We ran SevenNet-l3i5 (machine-learned potential) on substitutional Ga on the Pt site in L12 Pt$_3$In (site fraction 1/24) and found that its substitution energy is -0.57 eV.

We ran r²SCAN on substitutional Cd on the Ga site in ordered CaIn$_{0.5}$Ga$_{0.5}$N in P4mm (site fraction 1/4) (remark: doubtful) and found that its substitution energy is 1.12 eV.

When Ag substituting for Si (next to 3 Co and 6 Ti) in TiCoSi in P-62m (1 in 9) is calculated with SOGGA11 (remark: doubtful: it includes the strain energy of another functional's geometry), the substitution energy is 3.14 eV.

When substitutional Se on the As site (site 1 of 3) in ordered In$_{0.625}$Al$_{0.375}$P$_{0.625}$As$_{0.375}$ in P3m1 (site fraction 1/9) is calculated with r²SCAN, the substitution energy is 0.38 eV.

We ran PET-OMat-S (machine-learned potential) on substitutional vanadium on the Ta site in ZrTi$_2$TaN$_4$ in P2/m (site fraction 1/4) and found that its substitution energy is 0.02 eV.

When substitutional Si on the O site in rutile-type ruthenia (site fraction 1/16) is calculated with BEEF-vdW (remark: doubtful: it includes the strain energy of another functional's geometry), the substitution energy is 4.53 eV.

When Bi substituting for Te in K2HgTe2 in Ibam (1 in 12) is calculated with SevenNet-0 (machine-learned potential), the substitution energy is 1.32 eV.

When Mn substituting for Ti (site 1 of 6) in Ti5O9 in P-1 (1 in 10) is calculated with r2SCAN+rVV10 (remark: doubtful: it includes the strain energy of another functional's geometry), the substitution energy is 2.25 eV.

We ran BEEF-vdW on substitutional vanadium on the P site in chalcopyrite-type CuPN$_2$ (site fraction 1/10) (remark: doubtful: it includes the strain energy of another functional's geometry) and found that its substitution energy is -1.19 eV.

We ran PBEsol on substitutional Y on the Sr site (site 1 of 2) in pseudowollastonite-type strontium metasilicate (site fraction 1/6) and found that its substitution energy is 1.63 eV.

When substitutional Bi on the Zn site (site 1 of 2) in ordered Cd$_{0.25}$Hg$_{0.375}$Zn$_{0.375}$S in P$\bar{4}$ (site fraction 1/6) is calculated with SevenNet-l3i5 (machine-learned potential), the substitution energy is 1.67 eV.

When substitutional Pd on the Pt site in Nb$_2$Mn$_3$Pt in P6$_3$/mmc (site fraction 1/6) is calculated with MACE-MPA-0 (machine-learned potential), the substitution energy is 0.87 eV.

We ran SOGGA on substitutional Re on the Ti site in B11 TiAu in P4/nmm (site fraction 1/16) and found that its substitution energy is 1.54 eV.

We ran PBEsol on Cd substituting for Tl (6-fold site) in Nb2Tl5S4Cl9 in Immm (1 in 10) and found that its substitution energy is 1.09 eV.

When Sc substituting for Pd in L12 PdCu3 in Pm-3m (1 in 8) is calculated with SCAN+rVV10 (remark: doubtful: it includes the strain energy of another functional's geometry), the substitution energy is -0.08 eV.

We ran mBEEF on substitutional Fe on the Rh site in RhPt$_3$ in I4/mmm (site fraction 1/8) (remark: doubtful: it includes the strain energy of another functional's geometry) and found that its substitution energy is -1.14 eV.